First-principles data

Calculations on a (101) film of MnFe2Al3 (about 8 Å thick ({310} on the underlying cubic axes)) with optB86b-vdW yield a magnetization M of 0.69 μB per atom.
With DFT-r2SCAN, we obtain for Sr(Ba) in orthorhombic MgBaTe2O7 in #40 (substituted fraction x = 1/4) a substitutional energy of 0.25 eV.
Calculations on the monoclinic Ga2In2N3As(010) surface in #8 (6.8 Å thick layer) with DFT-PBEsol yield an E_vac − E_CBM of 4.49 eV.
With HSEsol, we obtain for the (001) surface of BiF2Cl in Cmcm (3.6 Å film) an IP of 8.98 eV.
With MACE-MPA-0 (machine-learned potential), we obtain for Ca2SnS2O2 in Pbam a Voigt–Reuss–Hill shear modulus of 27.81 GPa, a Young's modulus (Voigt–Reuss–Hill average) of 74.11 GPa, a max. Γ phonon freq. (computed cell) of 443.8 cm^-1, a VRH Poisson's ratio of 0.332, a speed of sound (longitudinal, polycrystalline) of 5.426 km s⁻¹ and a polycrystalline shear wave velocity of 2.719 km s⁻¹.
Calculations on Ga(Te)^{0} (site 3 of 3) in triclinic SbGaTe3 in #2 (supercell size: 30 atoms, reference: pure elements) with HSE06+D3(BJ) (remark: doubtful: it includes the strain energy of another functional's geometry) yield an E_form of 0.90 eV.
Calculations on Va(Ni)^{0} in orthorhombic VNiNa2F7 in #74 (calculated in a cell of 44 atoms) with DFT-HSE06 (remark: not the ground state; doubtful) yield a calculated maximum bandgap in the neighbourhood of the Fermi energy of 0.899 eV.
Calculations on the monoclinic AlGa2InSe6(110) surface in #15 (8.4 Å thick layer) with DFT (LDA) yield an E_vac − E_CBM of 4.77 eV.
With DFT-PBEsol, we obtain for triclinic Cd3Zn2STe4 in #1 a lattice parameter a of 4.376 angstrom, a unit-cell edge length b of 7.552 angstrom, a lattice constant c of 9.798 angstrom, a calculated density of 5.677 g cm⁻³, an avg. NN distance rNN of 2.569 angstrom and a S–neighbour distance averaged over the 4 closest atoms of 2.510 angstrom.
With DFT-r2SCAN, we obtain for the tetragonal MoKPO5Cl(100) surface in #129 (6.4 Å thick layer) an E_vac − E_CBM of 3.57 eV.
With DFT-PBEsol, we obtain for In(Zn) in tetragonal ZnHgMg2Te4 in #115 (substituted fraction x = 1/4) (remark: doubtful) a substitutional energy of 0.59 eV.
Calculations on the orthorhombic Mo3Nb2Ti(010) surface in #38 (11.4 Å thick layer) with vdW-DF3-opt2 (remark: doubtful: it includes the strain energy of another functional's geometry) yield a specific surface energy of 2.68 J/m^2.
Calculations on Sr2NiO4 in I4/mmm with DFT-PBEsol yield a mean density of states in a window of roughly ±0.4 eV centred on EF of 0.931 states/eV per atom, a near-EF spin polarization of -28.06 % and a maximum site-projected spin moment of 0.330 μB.
Calculations on Pb4S2SeTe in C2/m with PET-OMat-S (machine-learned potential) (remark: without LO-TO splitting) yield a top zone-centre optical mode of 174 cm^-1.
Calculations on the trigonal BeMgSe2(11-20) surface in #156 (7.8 Å thick layer) with DFT-r2SCAN yield an E_vac − E_CBM of 2.54 eV.
With PET-MAD-S 1.6+D3(BJ) (machine-learned potential), we obtain for tetragonal MgS in #136 a single-crystal elastic constant C44 of 16.51 GPa and a VRH Poisson's ratio of 0.378.